InGa2AsSb2 in I-4m2 by r2SCAN → lowest optical phonon frequency at Γ (imaginary shown as negative) 41.15 1/cm, direction-averaged lattice contribution to the thermal conductivity at 300 K 11.13 W/(m K), κ_lat ⊥ c at 300 K 12.34 W/(m K), orientation-averaged phonon thermal conductivity at 300 K for isotopically pure material 11.25 W/(m K)
IrAsO4 in I41md by r2SCAN → E_f -1.00 eV atom⁻¹
Ca2LaTaO6 in R-3 by OFR2 → V/N 14.3 Å³ per atom
lithium zinc arsenide in P63mc by MS-B86bl → directionally averaged hole effective mass (harmonic mean) 0.147 m0